First-principles data

Q: What does DFT (PBE) give for B2 YRh (space group Pm-3m)?
A: The v_L (polycrystal) is 4.416 km s⁻¹, the transverse elastic wave velocity in the polycrystal is 2.082 km s⁻¹ and the θ_D from elastic constants is 255.9 K.